First-principles data

Fe2PdNi2 (P4/mbm, tetragonal) | EAM (force field) | elastic constant C44: 82.54 GPa | Poisson's ratio (Hill average): 0.331 | longitudinal speed of sound in a polycrystal: 5.096 km/s | transverse speed of sound in a polycrystal: 2.563 km/s | elastic Debye temperature: 371.0 K
tetragonal SnTiO3 | PET-MAD-S 1.6+D3(BJ) (machine-learned potential) | elastic constant C44: 31.23 GPa | Poisson's ratio (Hill average): 0.246 | longitudinal speed of sound in a polycrystal: 4.594 km/s | transverse speed of sound in a polycrystal: 2.667 km/s | elastic Debye temperature: 374.1 K
Au2SnSb (R3m, rhombohedral) | MACE-MPA-0 (machine-learned potential) | elastic constant C44: 15.51 GPa | Poisson's ratio (Hill average): 0.433 | longitudinal speed of sound in a polycrystal: 2.717 km/s | transverse speed of sound in a polycrystal: 0.935 km/s | elastic Debye temperature: 108.9 K
La3SeO3 (R-3, rhombohedral) | SevenNet-l3i5 (machine-learned potential) | elastic constant C44: 36.65 GPa | Poisson's ratio (Hill average): 0.299
Hf2GeN (P6_3/mmc, hexagonal) | PET-MAD-S 1.6 (machine-learned potential) | elastic constant C44: 154.7 GPa | Poisson's ratio (Hill average): 0.251 | longitudinal speed of sound in a polycrystal: 5.229 km/s | transverse speed of sound in a polycrystal: 3.016 km/s | elastic Debye temperature: 400.9 K
Ag6InAl (R-3, rhombohedral) | MACE-MPA-0 (machine-learned potential) | elastic constant C44: 10.91 GPa | Poisson's ratio (Hill average): 0.393 | longitudinal speed of sound in a polycrystal: 3.250 km/s | transverse speed of sound in a polycrystal: 1.366 km/s | elastic Debye temperature: 172.4 K
NiAu4Sn10 (R-3m, rhombohedral) | MACE-MPA-0 (machine-learned potential) | elastic constant C44: 17.15 GPa | Poisson's ratio (Hill average): 0.419 | longitudinal speed of sound in a polycrystal: 3.099 km/s | transverse speed of sound in a polycrystal: 1.157 km/s | elastic Debye temperature: 133.3 K
AgCu3 (R-3m) | PET-OMat-S (machine-learned potential) | elastic constant C44: 28.40 GPa | Poisson's ratio (Hill average): 0.372 | longitudinal speed of sound in a polycrystal: 4.271 km/s | transverse speed of sound in a polycrystal: 1.929 km/s | elastic Debye temperature: 272.1 K
Ag3SiTe4 (I-42m, tetragonal) | MACE-MPA-0 (machine-learned potential) | elastic constant C44: 13.39 GPa | Poisson's ratio (Hill average): 0.374 | longitudinal speed of sound in a polycrystal: 2.853 km/s | transverse speed of sound in a polycrystal: 1.281 km/s | elastic Debye temperature: 135.8 K
Ga7P2As3Sb2 (R3m, rhombohedral) | SevenNet-0 (machine-learned potential) | elastic constant C44: 18.09 GPa | Poisson's ratio (Hill average): 0.318 | Vickers hardness (empirical estimate): 3.340 GPa
ScZrPSe (R3m, rhombohedral) | PET-OMat-S (machine-learned potential) | elastic constant C44: 66.30 GPa | Poisson's ratio (Hill average): 0.267 | longitudinal speed of sound in a polycrystal: 5.764 km/s | transverse speed of sound in a polycrystal: 3.248 km/s | elastic Debye temperature: 397.6 K
tetragonal zircon BiVO4 | DFT (PBEsol) | elastic constant C44: 35.39 GPa | Poisson's ratio (Hill average): 0.362 | longitudinal speed of sound in a polycrystal: 5.226 km/s | transverse speed of sound in a polycrystal: 2.430 km/s | elastic Debye temperature: 336.1 K
FeCo5Ga4 (P4/mmm, tetragonal) | PET-OMat-S (machine-learned potential) | elastic constant C44: 104.7 GPa | Poisson's ratio (Hill average): 0.327 | longitudinal speed of sound in a polycrystal: 5.472 km/s | transverse speed of sound in a polycrystal: 2.777 km/s | elastic Debye temperature: 405.9 K
Al2SnBr6 (R3) | PET-OMAD-S+D3(BJ) (machine-learned potential) | elastic constant C44: 1.62 GPa | highest zone-centre vibration of the computed cell: 476.1 cm⁻¹ | Poisson's ratio (Hill average): 0.360
TiNb4C4 (I4/m, tetragonal) | MACE-MPA-0 (machine-learned potential) | elastic constant C44: 120.3 GPa | Poisson's ratio (Hill average): 0.263 | longitudinal speed of sound in a polycrystal: 7.860 km/s | transverse speed of sound in a polycrystal: 4.460 km/s | elastic Debye temperature: 640.1 K
MnAl3 (P4_2/mnm, tetragonal) | PET-OMat-S (machine-learned potential) | elastic constant C44: 89.61 GPa | Poisson's ratio (Hill average): 0.239 | longitudinal speed of sound in a polycrystal: 7.179 km/s | transverse speed of sound in a polycrystal: 4.202 km/s | elastic Debye temperature: 548.5 K
Hf3ZrSe4H8 (R3m, rhombohedral) | PET-OMAD-S (machine-learned potential) | elastic constant C44: 78.90 GPa | highest zone-centre vibration of the computed cell: 1407 cm⁻¹ | energy of mixing from HfSeH2 and ZrSeH2 in the R3m structure: 0.085 meV/atom | Poisson's ratio (Hill average): 0.206 | longitudinal speed of sound in a polycrystal: 5.503 km/s | transverse speed of sound in a polycrystal: 3.348 km/s
Hf3N (P6_322, hexagonal) | SevenNet-l3i5 (machine-learned potential) | elastic constant C44: 59.47 GPa | Poisson's ratio (Hill average): 0.313 | longitudinal speed of sound in a polycrystal: 3.958 km/s | transverse speed of sound in a polycrystal: 2.066 km/s | elastic Debye temperature: 265.6 K
CsKCd2P2 (P-3m1, trigonal) | PET-MAD-S 1.6 (machine-learned potential) | elastic constant C44: 15.17 GPa | Poisson's ratio (Hill average): 0.225 | longitudinal speed of sound in a polycrystal: 3.847 km/s | transverse speed of sound in a polycrystal: 2.291 km/s | elastic Debye temperature: 242.6 K
Cu3InSe4 (I-42m, tetragonal) | SevenNet-0 (machine-learned potential) | elastic constant C44: 18.79 GPa | Poisson's ratio (Hill average): 0.400 | longitudinal speed of sound in a polycrystal: 3.683 km/s | transverse speed of sound in a polycrystal: 1.506 km/s | elastic Debye temperature: 178.1 K
CaAg4P2 (P4_2/mnm, tetragonal) | PET-OMat-S (machine-learned potential) | elastic constant C44: 30.28 GPa | Poisson's ratio (Hill average): 0.342 | longitudinal speed of sound in a polycrystal: 4.141 km/s | transverse speed of sound in a polycrystal: 2.031 km/s | elastic Debye temperature: 254.7 K
In3Ga2P4Sb (R3m, rhombohedral) | PET-OMAD-S (machine-learned potential) | elastic constant C44: 23.44 GPa | Poisson's ratio (Hill average): 0.313 | Vickers hardness (empirical estimate): 3.966 GPa | longitudinal speed of sound in a polycrystal: 4.442 km/s | transverse speed of sound in a polycrystal: 2.319 km/s | elastic Debye temperature: 264.9 K
Pb4SnSeTe4 (R-3m, rhombohedral) | PET-OMat-S (machine-learned potential) | elastic constant C44: 32.48 GPa | Poisson's ratio (Hill average): 0.287 | longitudinal speed of sound in a polycrystal: 2.913 km/s | transverse speed of sound in a polycrystal: 1.593 km/s | elastic Debye temperature: 163.5 K
Sc2As (P4/nmm) | MACE-MPA-0 (machine-learned potential) | elastic constant C44: 46.01 GPa | Poisson's ratio (Hill average): 0.249 | longitudinal speed of sound in a polycrystal: 5.769 km/s | transverse speed of sound in a polycrystal: 3.334 km/s | elastic Debye temperature: 406.8 K